Simulation summary

With r2SCAN+rVV10, we obtain for SiH3(NMe2) adsorbed on aminated monoclinic HfO2(001), with 3.8 bridging NH2 and 3.8 bridging OH per nm² (coverage 0.95 per nm², intact) (remark: the surface is metastable, as it has a lower form) a shortest H_ads–Hf_surf bond distance of 2.27 angstrom and a largest Δd(Si-H) on adsorption of 0.020 angstrom.